Crystal, Symmetry, Case, Functional, Remark, Result
tetragonal Ba5Sc2Nb14O23F2, "I4/mmm, #139", -, PBEsol, -, volume 13.4 Å³/atom
triclinic Co4Si, "P-1, #2", -, r²SCAN, -, shear modulus 69 GPa; Young's modulus 186 GPa
tetragonal NaLiMg2Zn2Al2Te8, "P-4, #81", (110)-oriented surface, r²SCAN, may be polar, surface energy 0.40 J/m2
scheelite-type YAsO4, -, -, "r²SCAN, without spin-orbit coupling, over all directions", -, electron effective mass 0.53 m_e
orthorhombic SrFe2OS2, "Pmmn, #59", -, r²SCAN+rVV10, -, density 4.20 g/cm³; energy above competing phases -2 meV/atom; cohesive energy 4.95 eV/atom
hexagonal Hf6In3C4, "P-6m2, #187", (0001)-oriented surface, r²SCAN, -, work function 4.23 eV
SrTi2O5, Cmcm, -, HSE06, -, calculated least direct gap 4.95 eV; density 3.42 g/cm³
monoclinic Co3NiGe4, "Pm, #6", (001)-oriented surface, r²SCAN, -, surface energy 1.94 J/m2
tetragonal Ba3GeO5, "I4/mcm, #140", -, HSE06, -, calculated band gap 4.58 eV
BaIrSb2, Cmcm, -, r²SCAN, -, shear modulus 33 GPa; Young's modulus 85 GPa
orthorhombic La2ScZrN4, "Imma, #74", -, r²SCAN, -, elongation of the equilibrium shape 1.02; flatness of the equilibrium shape 1.01; mean surface energy of the equilibrium shape 0.80 J/m²; formation energy of a 5 nm particle -1.610 eV per atom; sphericity of the equilibrium shape 0.81
monoclinic MgZn5Ga3Sb3N12, "Pc, #7", -, r²SCAN, -, electronic permittivity by r2SCAN 6.12
monoclinic (H3O)4(N2O5)(NO3)4, "C2, #5", -, r²SCAN+rVV10, -, density 1.85 g/cm³; energy above competing phases 20 meV/atom; cohesive energy 3.62 eV/atom
TlYCl6, P21/c, -, HSE06, -, calculated band gap 2.60 eV
trigonal Mn2Ni3In, "P-3m1, #164", -, r²SCAN, -, density 8.35 g/cm³; energy above competing phases 44 meV/atom; cohesive energy 4.03 eV/atom; states at Fermi level 0.79 per eV per atom
orthorhombic SrPoO3, "P2_12_12_1, #19", -, r²SCAN, -, shear modulus 25 GPa; Young's modulus 65 GPa
ZnSc2Se4, Fd-3m, -, r²SCAN+rVV10, -, density 4.76 g/cm³; energy above competing phases 14 meV/atom; cohesive energy 4.62 eV/atom
rhombohedral La2SiO, "R-3m, #166", (10-11)-oriented surface, r²SCAN, -, surface energy 0.26 J/m2
tetragonal SrWO4, -, (101)-oriented surface, r²SCAN, -, surface energy 0.66 J/m2
rhombohedral Sc6MoO12, "R-3, #148", -, HSE06, -, calculated least direct gap 3.93 eV
CoNi4BiSb4, Cmcm, -, r²SCAN, -, calculated band gap 0.00 eV
orthorhombic B5C2N5, "Pmma, #51", (100)-oriented surface, r²SCAN, -, ionization potential 4.63 eV
tri-α-PbO2-type ZnTa2O6, -, (001)-oriented surface, r²SCAN, -, surface energy 1.28 J/m2
tetragonal Sc6Rh8Hg3, "P4/mmm, #123", compare: mixture, PBEsol, -, volume in PBEsol 16.83 Å³ per atom; formation energy in PBEsol -0.727 eV per atom